Calculated properties

Compound  Case  Functional  Remark  Result
substitutional Hf at the Ti site 2.8 Å below the Si/Ti-terminated C54-TiSi2(131) surface  a < b < c setting  r2SCAN+rVV10 on rescaled rev-vdW-DF2 geometries  the same calculation in rev-vdW-DF2 missed its lab check on pure metals  E_f(Hf_Ti) with respect to solid Hf and Ti 0.31 eV; energy of segregation from the corresponding site 4.6 Å deep to this site (negative if favorable) -0.04 eV
isolated Sb impurity on an outermost-layer site of the (111) surface of ferromagnetic Ni  -  RPBE on rescaled rev-vdW-DF2 geometries  the same calculation in rev-vdW-DF2 missed its lab check on pure metals  E_f(Sb_Ni) vs. SbH3(g) − 3/2 H2(g) and FM solid Ni -2.60 eV; energy of segregation from the corresponding site 4.0 Å deep to this site (negative if favorable) -1.62 eV
single Hf-for-Si substitution in the top atomic plane of the Mo/Si-terminated tetragonal MoSi2(110) slab  -  BEEF-vdW on rescaled rev-vdW-DF2 geometries  the same calculation in rev-vdW-DF2 missed its lab check on pure metals  E_f(Hf_Si) with respect to solid Hf and Si 0.11 eV; energy of segregation from the corresponding site 4.5 Å deep to this site (negative if favorable) -1.52 eV
Si/Ti-terminated (0001) face of Ti5Si3 with one molybdenum atom substituted at a top-layer silicon site  -  BEEF-vdW on rescaled rev-vdW-DF2 geometries  the same calculation in rev-vdW-DF2 missed its lab check on pure metals  E_f(Mo_Si) with respect to solid Mo and Si 2.41 eV; energy of segregation from the corresponding site 5.1 Å deep to this site (negative if favorable) -0.52 eV